## Cu4ZnAl5 (P-3m1), (11-20) facet
the study of adsorption in HSE06 (starting from r²SCAN's structures) results
ΔE_Cl* (HSE06): -1.29 eV

## Ti4Zn3Al (Pmmm), (112) facet
the study of adsorption in HSE06 (starting from r²SCAN's structures) results
ΔE_Cl* (HSE06): -2.225 eV